At the DFT-r2SCAN level, antimony-site bismuth (5-fold site) in La2ZrRh4Sb3 [P-4m2] (1/9 substitution) shows an electronic density of states near the Fermi level (within about 0.4 eV) of 0.694 states/eV per atom.

At the DFT-r2SCAN level, Zr2NiPt [Pmc21] shows a K0 of 161 GPa.

According to DFT-r2SCAN, aluminum-site germanium in TiCuAl4 [I4/mmm] (Ge doping level: 6.25%) has an electronic density of states near the Fermi level (within about 0.4 eV) of 0.671 states/eV per atom.

According to DFT-r2SCAN, N substituting for P in a sheet of P2WO8 (1 in 6) (remark: doubtful) has an ionization energy of 10.12 eV.

At the MACE-MPA-0 (machine-learned potential) level, a (110)-oriented surface of CoPd4Al5 [P4/mmm] (film 4.2 angstroms in thickness) shows a surface energy σ of 1.35 J m-2.

At the DFT-HSE06 level, a (10-10)-oriented surface of Mg5Y [R32] (film 9.6 angstroms in thickness) shows an electronic density of states near the Fermi level (within about 0.2 eV) of 0.614 states/eV per atom.

At the DFT-r2SCAN level, a (11-20)-oriented surface of CoPdNi3 [R3m] (film 3.8 angstroms in thickness) shows a net magnetization of 0.98 μ_B/atom.

According to DFT-HSE06, a (001)-oriented surface of La2Au [Pnma] (film 4.7 angstroms in thickness) has an electronic density of states near the Fermi level (within about 0.2 eV) of 1.307 states/eV per atom.